{"compound": "MnCoAl2", "space_group": "P4/mmm", "system": "transition: Curie", "method": "DFT-r2SCAN", "magnetic energy difference E_disordered − E_ordered [meV per spin]": 75, "local magnetic moment size in the magnetically disordered state relative to the ordered state [%]": 101, "pressure change ΔP induced by magnetic disorder [GPa]": 1.3}